DFT results

Q: What does DFT (PBEsol) give for Nb7Mn (I4/mmm) (remark: without LO-TO splitting)?
A: The highest phonon wavenumber at q = 0 (without LO–TO splitting) is 247 cm-1.

Q: What does DFT (PBEsol) give for Ga2 O4 Ta1 (Imma)?
A: The volume is 13.8 Å3/atom.

Q: What does DFT (PBEsol) give for CoRh (P4/nmm)?
A: The volume is 12.0 Å3/atom.

Q: What does EAM (force field) give for Ni1 Ta7 (Im-3m) (biaxially strained by +1.5% in the (110) plane)?
A: The volume is 17.5 Å3/atom.

Q: What does DFT (PBEsol) give for Co4 Cu3 Ru1 (Cm)?
A: The average of the 12 shortest interatomic distances from the Cu site is 2.516 angstrom.

Task: estimate the PBEsol+DMFT result for perovskite LaNiO3 (R-3c) (ε_[1-100] = +1.2%, uniaxial).
Answer: max. long-lived d moment (PM state) 0.537 Bohr magnetons, largest equal-time local magnetic moment of any d shell 1.343 Bohr magnetons and quasiparticle mass renormalization 2.596

Task: estimate the HSE06 hybrid DFT result for Mn1 Pd8 (I4/mmm) (biaxially strained by -1% in the (110) plane).
Answer: average DOS within approximately ±0.2 eV of the Fermi level 0.431 states/eV per atom, spin polarization ratio near the Fermi energy -59.41 %, largest local spin magnetic moment μ_spin 4.424 Bohr magnetons, strain energy Es 1.907 meV/atom and half-trace of the in-plane stress tensor (compression negative) -2.079 GPa

Task: estimate the DFT (PBEsol) result for Co8 Ir2 Ni1 Rh1 (C2).
Answer: mass per unit volume 12.36 g/cc, average nearest-neighbour interatomic distance 2.480 angstrom, cell length a 8.360 angstrom, lattice parameter b 7.577 angstrom, lattice parameter c 4.383 angstrom and angle β between the conventional lattice vectors a and c 100.1 °

Task: estimate the HSE06 hybrid DFT result for Co1 Mo1 O6 Te1 (P21212) (remark: not the ground state).
Answer: calculated band gap 3.31 eV

Q: What does r2SCAN meta-GGA give for Co2 Ga2 Ge1 (P-3m1) (biaxially strained by +2% in the (0001) plane) (remark: doubtful)?
A: The strain energy Es is 10.72 meV/atom.

Q: What does DFT-LDA give for Br3 Ca1 In1 (Pnma)?
A: The lowest optical-branch frequency at the BZ center (negative for an imaginary mode) is 21.72 cm-1.

Q: What does r2SCAN meta-GGA give for Cu6TaVTe8 (P-4m2)?
A: The calculated minimum vertical band gap is 0.979 eV.